DFT results

| compound | space group | functional | result |
|---|---|---|---|
| tetragonal PtFeCaSi2 | I-4m2 | MACE-MPA-0 (machine-learned potential) | shear modulus (Hill average) 67.72 GPa; Young's modulus (Hill average) 170.2 GPa; elastic constant C11 209.2 GPa; elastic constant C12 56.65 GPa; elastic constant C13 81.50 GPa; elastic constant C33 193.5 GPa |
| triclinic MoLuO4F | P-1 | PET-MAD-S 1.6 (machine-learned potential) | shear modulus (Hill average) 21.18 GPa; Young's modulus (Hill average) 55.79 GPa; Poisson's ratio (Hill average) 0.317; longitudinal speed of sound in a polycrystal 3.856 km/s; transverse speed of sound in a polycrystal 1.995 km/s; elastic Debye temperature 265.1 K |
| trigonal Ga6P3As2Sb | P3m1 | GFN1-xTB (tight binding) | shear modulus (Hill average) 29.76 GPa; Young's modulus (Hill average) 77.08 GPa; elastic constant C11 104.2 GPa; elastic constant C12 48.32 GPa; elastic constant C13 31.72 GPa; elastic constant C33 132.8 GPa |
| rhombohedral ordered Cd0.2Zn0.8Se0.2Te0.8 | R3m | PET-OMAD-S+D3(BJ) (machine-learned potential) | shear modulus (Hill average) 21.02 GPa; Young's modulus (Hill average) 55.71 GPa; elastic constant C11 84.93 GPa; elastic constant C12 37.33 GPa; elastic constant C13 33.94 GPa; elastic constant C33 98.66 GPa |